DFT results

r²SCAN+rVV10 run on Ge(111) surface with each topmost Ge atom bonded to one H atom, etch step (*Ge)SiF3 + HCl(g) → *GeH + SiClF3(g) (HCl breaking the last Si-Ge back bond), computational cell spanning 1.25 nm² in the surface plane finished: length of the newly formed Ge–H bond in the product = 1.54 Å